DFT results

crystal; case; theory; e²qQ/h of ²⁷Al [MHz]; net spin within the atom's Voronoi cell [electrons]
sapphire (Al₂O₃); Ca_Al-F_O complex, charge +2, spin 1, about C1 symmetry, nucleus: Al with 6 O at 1.80 to 2.13 Å, 6.47 Å from the atom with the most spin; r²SCAN on HSE06 geometries; -6.61; -0.005